the gas-phase dissociative ionization e⁻ + CoEt(CO)3 → CoEt(CO)2⁺ + CO + 2 e⁻; PBE0-D3(BJ)//ωB97X-D3(BJ) (remark: not checked against measurements; the double hybrid and the other functionals disagree); 0 K thermochemical threshold energy: 7.94 eV